* amorphous Al2O3 film on amorphous In3GaZn2O8, Zn atom (bonded to 4 O at 1.91 to 2.05 Å; 1.7 Å from the defect's centre; 5.2 Å into the amorphous In3GaZn2O8 from the interface) at an O vacancy (charge +2; 5.2 Å into the amorphous In3GaZn2O8 from the interface) in a stack: HSE06 ΔSCF (remark: atoms' shifts narrowly missed their lab check; one small model of the interface; includes a wider rearrangement of the stack) Zn 2p BE shift (reference: mean peak position inside the amorphous In3GaZn2O8, defect absent) 0.73 eV
* the reaction SiH4* → SiH3* + H* on Si-terminated MnP-type RhSi(011) (axes b < a < c) precovered with 15.2 Si per nm², 1.58 nm² cell: optB88-vdW//rev-vdW-DF2 (remark: the same calculation in rev-vdW-DF2 missed its lab check on clean surfaces' barriers) activation barrier relative to the adsorbed reactant 0.77 eV, reverse activation barrier from the separately adsorbed products 1.60 eV, E_TS relative to the gas-phase reactant 0.42 eV
* unpassivated RuAl(110) surface, etch step CH3Cl(g) → CH3 (on 1 Al and 2 Ru) + Cl (on 2 Ru) (CH3Cl breaking its C-Cl bond), cell area 1.00 nm²: transition-state theory on r²SCAN+rVV10 (remark: not checked against measurements; r2SCAN+rVV10's magnetism here may be an artefact) log10 of the rate in s⁻¹ at which a free site reacts over the barrier with the gas at 1 Torr, 250 °C 4.1, log10 of the rate in s⁻¹ at which a free site reacts over the barrier with the gas at 1 Torr, 600 °C 4.1, log10(k/s⁻¹) from the adsorbed state at 25 °C 2.5, log10(k/s⁻¹) from the adsorbed state at 250 °C 7.4, log10(k/s⁻¹) from the adsorbed state at 600 °C 10.1
* GeSe glass, one He atom, at one cell's bottleneck, in a ring of 11 Ge and 8 Se atoms, centred 2.29 Å from the nearest atom of the undisturbed glass, closest contact He to Ge 2.53 Å, at the transition state: r²SCAN+rVV10 (remark: a learned potential made the glass) maximum guest harmonic frequency in the frozen-host approximation 540 cm⁻¹, 2nd highest harmonic frequency of the guest (host atoms fixed) 300 cm⁻¹